Computed values

Formula & Space group & Functional & Electronic density of states near the Fermi level (within about 0.2 eV) [states/eV per atom] & Spin polarization near the Fermi level [%] & Maximum local spin moment [μB] & measured \\
\hline
uranium platinum silicide UPt$_{2}$Si$_{2}$ & P4/nmm, tetragonal & OFR2 & 0.983 & 53.43 & 2.016 & ordered moment = 1.67 μB (for U) \\